DFT results

Compound & Space group & Functional & V/N [Å³/atom] \\
\hline
Ag3In2Ge & P6/mmm, hexagonal & DFT-LDA & 21 \\
Nb2CrRu & Fm-3m, cubic & DFT (PBEsol) & 15 \\